Calculated properties

We ran DFT (PBEsol) on Au2Ag2Sn in C2/c and found that its DOS within ~0.4 eV of EF is 0.276 states/eV per atom.

When monoclinic Sc6BiSe3 in P21/m is calculated with HSE06 hybrid DFT, the DOS within ~0.4 eV of EF is 0.511 states/eV per atom.

When the neutral point defect Ti_Nb (site 2 of 2) in tetragonal Nb2TiMoC4 in I-4m2 (32-atom cell) is calculated with HISS, the DOS within ~0.4 eV of EF is 0.305 states/eV per atom.

We ran HSE06 hybrid DFT on the neutral point defect B_i in hexagonal Hf5Sn3 in P63/mcm (32-atom cell) and found that its DOS within ~0.4 eV of EF is 0.416 states/eV per atom.

When the neutral point defect Mg_Ca (site 1 of 2) in tetragonal Ca3MgIn12 in P4/mmm (32-atom cell) is calculated with r2SCAN meta-GGA, the DOS within ~0.4 eV of EF is 0.443 states/eV per atom.

We ran r²SCAN+SOC on hexagonal PdAuAg6 in P-6m2 and found that its DOS within ~0.4 eV of EF is 0.273 states/eV per atom.

We ran BEEF-vdW on the neutral point defect Cu_In in tetragonal Pd9CuIn2 in P4/mmm (24-atom cell) and found that its DOS within ~0.4 eV of EF is 0.886 states/eV per atom.

When the neutral point defect V_Al (next to 1 Cu and 3 Pt) in monoclinic PtCuAl4 in C2/m (36-atom cell) is calculated with r2SCAN meta-GGA (remark: doubtful), the DOS within ~0.4 eV of EF is 0.333 states/eV per atom.

We ran DFT (PBEsol) on a neutral Ag-on-Al antisite in AgAl in P-3 (36-atom cell) and found that its DOS within ~0.4 eV of EF is 0.251 states/eV per atom.

When the neutral point defect V_Pd (site 4 of 5) in tetragonal Mg3Pd12Al in P4/mmm (32-atom cell) is calculated with r²SCAN+SOC, the DOS within ~0.4 eV of EF is 0.743 states/eV per atom.

When the neutral point defect Hf_Ni in tetragonal HfNiGe2 in P4/nmm (32-atom cell) is calculated with r²SCAN+rVV10, the DOS within ~0.4 eV of EF is 0.489 states/eV per atom.

When the (110) surface of orthorhombic Sr2Ni3 in Cmce (4.5 Å film) is calculated with mBEEF, the DOS within ~0.4 eV of EF is 1.546 states/eV per atom.